Computed values

[DFT (PBEsol)] PdPt3S4 (Fmmm): transverse elastic wave velocity in the polycrystal = 1.806 km/s, θD^el = 230.8 K